Rh5PtB6 [R32] was studied in r²SCAN, where its density of states within about 0.4 eV of the Fermi level equals 0.215 states/eV per atom. Within r²SCAN, Ta2Ag3W3 [R-3m] is found to have a density of states within about 0.4 eV of the Fermi level of 0.997 states/eV per atom. Within PBE, a neutral vacancy on the As sublattice in In2NAs [R3m] (52 atoms per supercell) is found to have a density of states within about 0.4 eV of the Fermi level of 0.163 states/eV per atom. Within PBE, substitutional Sc on the Zr site in HfZrTiN3 [P3m1] (1 in every 4 substituted) is found to have a density of states within about 0.4 eV of the Fermi level of 0.346 states/eV per atom. Substitutional W on the Nb site (site 1 of 2) in NbSiC2 [P3m1] (1 in every 8 substituted) was studied in PBEsol, where its density of states within about 0.4 eV of the Fermi level equals 0.342 states/eV per atom. A neutral Co-on-S antisite (4-fold site) in Co9S8 [I4/mmm] (34-atom cell) was studied in r²SCAN+rVV10, where its density of states within about 0.4 eV of the Fermi level equals 0.442 states/eV per atom, its spin polarisation near the Fermi level equals 5.86 %, its net spin moment of the cell equals 5.731 μB and its largest spin moment on one atom equals 2.157 μB. AgHgLi6 [P4/mmm] was studied in LDA, where its density of states within about 0.4 eV of the Fermi level equals 0.418 states/eV per atom. A neutral vacancy on the Nb sublattice in NbWO4 [P-6m2] (24 atoms per supercell) was studied in PBE+D3(BJ) (remark: doubtful), where its density of states within about 0.4 eV of the Fermi level equals 0.174 states/eV per atom. A neutral vacancy on the Li sublattice in LiMg [Amm2] (-1.5% biaxial strain in the (10-10) plane, 32-atom supercell) was studied in PBE, where its density of states within about 0.4 eV of the Fermi level equals 0.454 states/eV per atom. Within r²SCAN, Ta8BC3 [P422] is found to have a density of states within about 0.4 eV of the Fermi level of 0.408 states/eV per atom and an energy of mixing from Ta2B and Ta2C in the I4/mcm structure of -2.642 meV/atom. Within PBEsol, a neutral In-on-Al antisite in InAlNSb [R3m] (28 atoms per supercell) is found to have a density of states within about 0.4 eV of the Fermi level of 0.263 states/eV per atom. Within LDA, C14 YOs2 [P63/mmc] is found to have a density of states within about 0.4 eV of the Fermi level of 0.933 states/eV per atom. Substitutional Al on the Si site (site 2 of 2) in Pd2Si [P31m] (1 in every 9 substituted) was studied in PBEsol, where its density of states within about 0.4 eV of the Fermi level equals 0.255 states/eV per atom. Within PBE, Ta substituting for Nb in NbNi3 [Pmmn] (1 in 8) is found to have a density of states within about 0.4 eV of the Fermi level of 0.655 states/eV per atom. Within PBEsol, substitutional Si on the Ga site in LiAg2Ga [Fm-3m] (1 in every 8 substituted) is found to have a density of states within about 0.4 eV of the Fermi level of 0.265 states/eV per atom. Within PBEsol, a neutral vacancy on the Cu sublattice (next to 4 Al and 8 Cu) in Cu3Al [Pmmm] (32 atoms per supercell) is found to have a density of states within about 0.4 eV of the Fermi level of 0.292 states/eV per atom.